According to PBEsol, Be2CdHgSe4 in I-4, no. 82 has a hole conductivity effective mass (directional harmonic mean) of 0.327 m_e, a VRH shear modulus G of 28.86 GPa, a Hill-averaged Young's modulus of 75.27 GPa, an elastic stiffness constant C11 of 94.37 GPa and an elastic stiffness constant C12 of 53.52 GPa.
According to r²SCAN+rVV10, TaNbO2I4 in Cm, no. 8 (remark: doubtful) has a hole conductivity effective mass (directional harmonic mean) of 1.373 m_e.
According to r2SCAN, CuSiAsS in R3m has a hole conductivity effective mass (directional harmonic mean) of 0.381 m_e.
According to r²SCAN+D3(BJ)+SOC, CuSc2AsS2 in I-4m2, no. 119 has a hole conductivity effective mass (directional harmonic mean) of 1.285 m_e.
At the r2SCAN level, NaZn2AlSe3S in Cm, no. 8 (remark: doubtful) shows a hole conductivity effective mass (directional harmonic mean) of 0.949 m_e.
According to rVV10, K4SSe in C2/m, no. 12 (remark: doubtful) has a hole conductivity effective mass (directional harmonic mean) of 1.040 m_e.
At the r²SCAN+rVV10 level, Zn2HfO4 in Fd-3m, no. 227 (remark: doubtful) shows a hole conductivity effective mass (directional harmonic mean) of 1.670 m_e.
According to LDA, MgAg2SiSe4 in I-42m, no. 121 has a hole conductivity effective mass (directional harmonic mean) of 0.748 m_e.
According to GLLB-SC, BaSeS in Cmcm, no. 63 has a hole conductivity effective mass (directional harmonic mean) of 0.761 m_e.
According to PBEsol, InGaSSe2 in Cc, no. 9 (remark: doubtful) has a hole conductivity effective mass (directional harmonic mean) of 1.068 m_e.
At the PBEsol level, BaCa2O3 in Immm, no. 71 shows a hole conductivity effective mass (directional harmonic mean) of 0.879 m_e, a VRH shear modulus G of 38.09 GPa, a Hill-averaged Young's modulus of 99.61 GPa, a Poisson's ratio νH in the Hill approximation of 0.308 and a polycrystalline longitudinal sound velocity of 5.549 km/s.
According to TASK, CdHgZnSe3 in P3m1, no. 156 has a hole conductivity effective mass (directional harmonic mean) of 0.245 m_e.